Calculations on substitutional vanadium on the C site in 3C-SiC with HSE06 yield a minimum V–C interatomic distance in charge state 0 of 2.16 angstrom and a vanadium displacement from the lattice site in the 0 charge state of 1.30 angstrom.